Within r2SCAN meta-GGA, InAl2P3 (indium aluminum phosphide) (C2/m) (at 1 GPa) is found to have an a-axis lattice constant of 13.48 Å, a b of 3.923 Å, a c of 11.28 Å, a density ρ of 3.259 g/cc, a mean nearest-neighbor separation of 2.316 Å and a shortest In–neighbor distance in the first coordination shell of 2.548 Å.

NiMo2Si2 (C2/m) (+1% uniaxial strain along [001]) was studied in r2SCAN meta-GGA, where its a-axis lattice constant equals 9.752 Å, its b equals 3.488 Å, its c equals 8.978 Å, its density ρ equals 7.672 g/cc, its mean nearest-neighbor separation equals 2.308 Å and its shortest Si–neighbor distance in the first coordination shell equals 2.152 Å.

Within r2SCAN meta-GGA, Ni2Co2Ti3ZrGe4 (Pm) is found to have an a-axis lattice constant of 6.322 Å, a b of 3.770 Å, a c of 7.102 Å, a density ρ of 7.461 g/cc, a mean nearest-neighbor separation of 2.450 Å and an interaxial angle β in the conventional cell of 90.31 °.

RbMgCrCl6 (P312) (spins alternating (0001) planes) was studied in r2SCAN meta-GGA, where its a-axis lattice constant equals 6.294 Å, its c equals 7.385 Å, its density ρ equals 2.454 g/cc and its mean nearest-neighbor separation equals 2.476 Å.

Within HSE06 hybrid DFT, HgMg5S4Se2 (P3m1) (-1.5% biaxial strain in the (11-20) plane) is found to have an a-axis lattice constant of 4.092 Å, a c of 19.56 Å, a density ρ of 3.506 g/cc, a mean nearest-neighbor separation of 2.464 Å, a shortest Hg–neighbor distance in the first coordination shell of 2.535 Å and a largest Hg–ligand distance in the first coordination shell of 2.662 Å.

La3In4Ge2 (lanthanum indium germanide) (C2/m) was studied in r2SCAN meta-GGA, where its a-axis lattice constant equals 12.26 Å, its b equals 4.539 Å, its c equals 9.156 Å, its density ρ equals 6.756 g/cc, its mean nearest-neighbor separation equals 2.876 Å and its interaxial angle β in the conventional cell equals 99.77 °.

Within DFT (PBEsol), Mn2Y2CSi2 (C2/m) (spins ferromagnetic) is found to have an a-axis lattice constant of 10.50 Å, a b of 3.822 Å, a c of 6.772 Å, a density ρ of 5.536 g/cc, a mean nearest-neighbor separation of 2.158 Å and an interaxial angle β in the conventional cell of 128.3 °.

MoNb2Se4Te2 (P3m1) (-0.5% uniaxial strain along [1-100]) was studied in r2SCAN+rVV10, where its a-axis lattice constant equals 3.476 Å, its c equals 20.65 Å, its density ρ equals 6.533 g/cc, its mean nearest-neighbor separation equals 2.639 Å, its shortest Mo–neighbor distance in the first coordination shell equals 2.711 Å and its largest Mo–ligand distance in the first coordination shell equals 2.716 Å.